Simulation summary

Within r2SCAN meta-GGA, LaIr2SnP [#129] is found to have a wavelength (dip in reflectance) of 650 nm and a reflectance (dip in reflectance) of 46 %.

RhPt5Zn4 [#123] was studied in r2SCAN meta-GGA, where its plasma frequency equals 6.08 eV, its rms Fermi velocity equals 7.55 ×10⁵ m/s, its resistivity times mean free path equals 11.2 ×10⁻¹⁶ Ω m², its lowest plasma frequency equals 5.16 eV, its highest plasma frequency equals 6.49 eV and its resistivity times mean free path along best axis equals 9.44 ×10⁻¹⁶ Ω m².

KCoScF6 [#149] was studied in r²SCAN+U, where its nearest neighbours (Sc–F) equals 2.02 Å, its nearest neighbours (Co–F) equals 2.05 Å and its nearest neighbours (K–F) equals 2.66 Å.

GdSi [#62] was studied in r2SCAN meta-GGA, where its colour CIELAB (L*) equals 71, its colour CIELAB (a*) equals 0.00, its colour CIELAB (b*) equals -1 and its colour CIELAB (C*) equals 1.

Rh5Pt3 [#65] was studied in r2SCAN meta-GGA, where its mean interband ε2 from 800 to 2500 nm equals 60.

PdCu2Ag [#225] was studied in r2SCAN meta-GGA, where its unscreened plasma energy of free electrons equals 6.71 eV, its plasmonic quality −ε1/ε2 at 633 nm equals 0.62, its sunlight absorbed by an opaque piece equals 29 %, its daylight through a 10 nm film equals 32 % and its mean interband ε2 from 800 to 2500 nm equals 24.

Within HSE06 hybrid DFT, Cs4LiNp3O12 [#71] is found to have a calculated band gap of 2.79 eV.

TiNb5Sb2 [#115] was studied in r2SCAN meta-GGA, where its states at the Fermi level equals 0.97 per eV per atom.

Within r²SCAN+rVV10, UTeBr3 [#13] is found to have a mean Bader charge (U) of 2.04 e, a mean Bader charge (Te) of -0.29 e and a mean Bader charge (Br) of -0.58 e.

Within r2SCAN meta-GGA, RhPt2Cu [#65] is found to have a mean Bader charge (Rh) of 0.14 e, a mean Bader charge (Pt) of -0.28 e and a mean Bader charge (Cu) of 0.43 e.

Within r2SCAN meta-GGA, C15 NaPt2 is found to have a shear modulus of 72.5 GPa, a Young's modulus of 185 GPa, a Poisson ratio of 0.28, a density of 13 g/cm³, a hydrostatic bulk modulus of 140 GPa and a universal anisotropy index of 0.28.

TlMnVCl6 [#5] was studied in HSE06 hybrid DFT, where its calculated band gap equals 2.23 eV.